Simulation summary

When RhPtGa2 (P4/mmm) is calculated with r²SCAN, the ratio of absorption cross-section to particle volume for a small sphere suspended in water at wavelengths of 400 to 700 nm is 17 μm²/μm³ and the ratio of absorption cross-section to particle volume for a small sphere suspended in water at wavelengths of 700 to 1350 nm is 6.1 μm²/μm³. When Zn2Al7 (P-31m) is calculated with r²SCAN, the ratio of absorption cross-section to particle volume for a small sphere suspended in water at wavelengths of 400 to 700 nm is 3.3 μm²/μm³ and the ratio of absorption cross-section to particle volume for a small sphere suspended in water at wavelengths of 700 to 1350 nm is 0.96 μm²/μm³. When Mg2Ni2Al (C2/c) is calculated with r²SCAN, the ratio of absorption cross-section to particle volume for a small sphere suspended in water at wavelengths of 400 to 700 nm is 17 μm²/μm³ and the ratio of absorption cross-section to particle volume for a small sphere suspended in water at wavelengths of 700 to 1350 nm is 4.5 μm²/μm³. We ran r²SCAN on Ba2AuIn (P21/m) and found that its ratio of absorption cross-section to particle volume for a small sphere suspended in water at wavelengths of 400 to 700 nm is 30 μm²/μm³ and its ratio of absorption cross-section to particle volume for a small sphere suspended in water at wavelengths of 700 to 1350 nm is 7.9 μm²/μm³. When D019 MoCo3 is calculated with r²SCAN, the ratio of absorption cross-section to particle volume for a small sphere suspended in water at wavelengths of 400 to 700 nm is 6.3 μm²/μm³ and the ratio of absorption cross-section to particle volume for a small sphere suspended in water at wavelengths of 700 to 1350 nm is 2.1 μm²/μm³. When Y2IrCu (P4/mmm) is calculated with r²SCAN, the ratio of absorption cross-section to particle volume for a small sphere suspended in water at wavelengths of 400 to 700 nm is 22 μm²/μm³ and the ratio of absorption cross-section to particle volume for a small sphere suspended in water at wavelengths of 700 to 1350 nm is 7.7 μm²/μm³. When Sr4FeSnO8 (P4/mmm) is calculated with r2SCAN+U, the ratio of absorption cross-section to particle volume for a small sphere suspended in water at wavelengths of 400 to 700 nm is 5.6 μm²/μm³ and the ratio of absorption cross-section to particle volume for a small sphere suspended in water at wavelengths of 700 to 1350 nm is 2.9 μm²/μm³. We ran r²SCAN on CaRhIrSn2 (P4/nmm) and found that its ratio of absorption cross-section to particle volume for a small sphere suspended in water at wavelengths of 400 to 700 nm is 25 μm²/μm³ and its ratio of absorption cross-section to particle volume for a small sphere suspended in water at wavelengths of 700 to 1350 nm is 5.0 μm²/μm³. When Pt4AuSe8 (F-43m) is calculated with r²SCAN, the ratio of absorption cross-section to particle volume for a small sphere suspended in water at wavelengths of 400 to 700 nm is 12 μm²/μm³ and the ratio of absorption cross-section to particle volume for a small sphere suspended in water at wavelengths of 700 to 1350 nm is 3.6 μm²/μm³. We ran r²SCAN on BaAuZnSn2 (I-4m2) and found that its ratio of absorption cross-section to particle volume for a small sphere suspended in water at wavelengths of 400 to 700 nm is 14 μm²/μm³ and its ratio of absorption cross-section to particle volume for a small sphere suspended in water at wavelengths of 700 to 1350 nm is 7.5 μm²/μm³. When H-phase Ti2AlC is calculated with r²SCAN, the ratio of absorption cross-section to particle volume for a small sphere suspended in water at wavelengths of 400 to 700 nm is 13 μm²/μm³ and the ratio of absorption cross-section to particle volume for a small sphere suspended in water at wavelengths of 700 to 1350 nm is 6.4 μm²/μm³. When FeNi4Rh4 (I4/mmm) is calculated with r²SCAN, the ratio of absorption cross-section to particle volume for a small sphere suspended in water at wavelengths of 400 to 700 nm is 10 μm²/μm³ and the ratio of absorption cross-section to particle volume for a small sphere suspended in water at wavelengths of 700 to 1350 nm is 2.8 μm²/μm³.